Computed values

crystal  space group  theory  result  expt.
FeB-type TiSi  Pnma  r2SCAN meta-GGA  density 4.28 g/cm³; energy above competing phases -45 meV/atom; cohesive energy 5.47 eV/atom; states at Fermi level 0.24 per eV per atom  density 4.34 g/cm³ (orthorhombic, printed as specific gravity)
LiNi3AlO5  C2/m  r2SCAN+U  density 5.54 g/cm³; energy above competing phases 25 meV/atom  -